1. HfScAl intermetallic (P6$_{3}$/mmc, no. 194): TPSS calculated bandgap energy 0.00 eV
2. ZrMnGe (zirconium manganese germanide) (I4/mmm, no. 139): MACE-MPA-0 (machine-learned potential) mean atomic volume 16.8 Å³/atom
3. Al$_{4}$Se$_{4}$BrClI$_{2}$ (P1, no. 1): vdW-DF2 (remark: doubtful) harmonic mean of the directional hole effective masses 0.760 m_0
4. La$_{2}$Ir$_{3}$CuZn$_{4}$ intermetallic (P$\bar{4}$m2, no. 115): r²SCAN+D3(BJ)+SOC (remark: doubtful) DOS within ~0.2 eV of E$_{F}$ 0.371 states/eV per atom
5. chalcopyrite-type zinc tin antimonide, -1% biaxial strain in the (110) plane: HSE06 calculated bandgap energy 0.51 eV [experiment: unstrained ZnSnSb2 (chalcopyrite, I-42d): band gap 0.4 eV (298 K)]
6. ZrSrPI (R3m, no. 160): PBEsol mean atomic volume 26.3 Å³/atom
7. ScAg5 (C2/m): HSE06 DOS within ~0.2 eV of E$_{F}$ 0.392 states/eV per atom, G$_{Hill}$ 28.14 GPa, isotropic Young's modulus in the Voigt–Reuss–Hill (VRH) scheme 76.16 GPa, polycrystalline Poisson's ratio ν (Hill average) 0.353, polycrystalline longitudinal sound velocity 3.742 km/s, S-wave velocity of the polycrystalline material 1.784 km/s
8. Zr2SiGeO8 (I-4m2): PBEsol mean atomic volume 11.3 Å³/atom
9. Mg$_{2}$HfIn intermetallic (P4/mmm, no. 123): HSE06 (remark: without LO-TO splitting) maximum zone-center phonon frequency (no LO-TO splitting) 273 cm^-1
10. Sr$_{2}$Sc$_{2}$O$_{5}$ (strontium scandium oxide) (P4/mmm, no. 123), -2.25% biaxial strain in the (100) plane: LDA ΔE vs. the undeformed cell 5.723 meV/atom, average in-plane normal stress (+ tensile, − compressive) -3.256 GPa
11. Co$_{3}$Ni$_{8}$ intermetallic (C2/m, no. 12): optB88-vdW magnetization M 0.90 μB per atom
12. SnPd$_{2}$Cu intermetallic (P4/mmm, no. 123): LDA C$_{13}$ 159.5 GPa, C$_{33}$ 241.2 GPa, C$_{44}$ 68.59 GPa, polycrystalline Poisson's ratio ν (Hill average) 0.359, polycrystalline longitudinal sound velocity 4.806 km/s, S-wave velocity of the polycrystalline material 2.252 km/s
13. MgHg$_{2}$Zn$_{3}$Te$_{6}$ (magnesium mercury zinc telluride) (Pmm2, no. 25): SCAN calculated bandgap energy 0.67 eV
14. LiCrS$_{2}$ (lithium chromium sulfide) (P$\bar{3}$m1, no. 164): LDA (remark: not the ground state) magnetization M 0.75 μB per atom
15. MnNiSn intermetallic (P6$_{3}$/mmc, no. 194), on the lattice of MnNiGe: HSE06 magnetization M 1.20 μB per atom
16. CdMg7S6Se2 (P3m1), +3% biaxial strain in the (0001) plane: HSEsol calculated bandgap energy 3.24 eV
17. CdHgZn$_{4}$O$_{6}$ (cadmium mercury zinc oxide) (P3m1, no. 156): HSE06 mean atomic volume 13.6 Å³/atom
18. Nb$_{2}$V$_{3}$Mo$_{2}$ intermetallic (R$\bar{3}$m, no. 166): HSE06 (remark: doubtful: this method may have relaxed the cell to another structure than the given one) DOS within ~0.2 eV of E$_{F}$ 0.867 states/eV per atom
19. CdMg$_{2}$GeO$_{4}$ (Cm, no. 8): PBEsol calculated direct band gap 1.084 eV
20. CuFeAg$_{2}$Sb$_{2}$O$_{8}$ (P$\bar{4}$, no. 81): PBEsol G$_{Hill}$ 10.05 GPa, isotropic Young's modulus in the Voigt–Reuss–Hill (VRH) scheme 28.29 GPa, C$_{11}$ 146.1 GPa, C$_{12}$ 80.38 GPa, C$_{13}$ 38.01 GPa, C$_{33}$ 31.60 GPa
21. Mg2Zn5STe6 (Cm): vdW-DF-cx calculated bandgap energy 1.27 eV
22. Ag3In2 (Fddd): PET-OMat-S (machine-learned potential) mean atomic volume 20.9 Å³/atom
23. Ti$_{3}$Cu$_{4}$ intermetallic (I4/mmm, no. 139), +1.2% biaxial strain in the (001) plane: PBEsol+DMFT largest local d moment surviving at long times in the paramagnet 0.369 Bohr magnetons, largest instantaneous d-shell magnetic moment 1.699 Bohr magnetons, mass enhancement m*/m 1.331
24. MnNi6Mg (P-6m2): r²SCAN mean atomic volume 11.5 Å³/atom